DFT results

BPO4 (space group I-4), temperature: 300 by PET-MAD, anharmonic (SCPH), static frequency at 300 K, on a structure that the potential relaxed and DFT didn't → static frequency of the lowest Γ-point optical phonon at 300 K from SCPH with a machine-learned potential 229 cm-1
TlBiF4 (space group P4/mmm), temperature: 300 by PET-OMAD, anharmonic (SCPH), static frequency at 300 K (on a structure that the potential relaxed and DFT didn't) → static frequency of the lowest Γ-point optical phonon at 300 K from SCPH with a machine-learned potential 43 cm-1
PbGeTe2 (space group R-3m), temperature: 300 by PET-OMAD, anharmonic (SCPH), static frequency at 300 K (on a structure that the potential relaxed and DFT didn't) → static frequency of the lowest Γ-point optical phonon at 300 K from SCPH with a machine-learned potential 41 cm-1
RbAsTe2 (space group R-3m), temperature: 300 by PET-OMAD, anharmonic (SCPH), static frequency at 300 K (on a structure that the potential relaxed and DFT didn't) → static frequency of the lowest Γ-point optical phonon at 300 K from SCPH with a machine-learned potential 54 cm-1
Li2SnF4 (space group C2/m), temperature: 300 by PET-MAD, anharmonic (SCPH), static frequency at 300 K (on a structure that the potential relaxed and DFT didn't) → static frequency of the lowest Γ-point optical phonon at 300 K from SCPH with a machine-learned potential 56 cm-1
NaAg2SbCl6 (space group R-3), temperature: 300 by PET-OMAD, anharmonic (SCPH), static frequency at 300 K (on a structure that the potential relaxed and DFT didn't) → static frequency of the lowest Γ-point optical phonon at 300 K from SCPH with a machine-learned potential 24 cm-1
hexagonal LiZnSb, temperature: 300 by PET-OMAD, anharmonic (SCPH), static frequency at 300 K (on a structure that the potential relaxed and DFT didn't) → static frequency of the lowest Γ-point optical phonon at 300 K from SCPH with a machine-learned potential 59 cm-1
Ca3GeO (space group P-62c), temperature: 300 by PET-OMat, anharmonic (SCPH), static frequency at 300 K, on a structure that the potential relaxed and DFT didn't → static frequency of the lowest Γ-point optical phonon at 300 K from SCPH with a machine-learned potential 21 cm-1